{"formula": "Cu3Sn", "sg": "No. 221", "case": "(111)-oriented surface, thickness t = 6.6 Å", "xc": "DFT-LDA", "remark": "doubtful", "density of electronic states g(E) within roughly 0.2 eV on either side of the Fermi level [states/eV per atom]": 0.318}
{"formula": "Y2Au3Ga4Al", "sg": "No. 21", "case": "point defect Li_Ga (site 3 of 3), 1 out of 12", "xc": "HSE06 hybrid DFT", "density of electronic states g(E) within roughly 0.4 eV on either side of the Fermi level [states/eV per atom]": 0.328}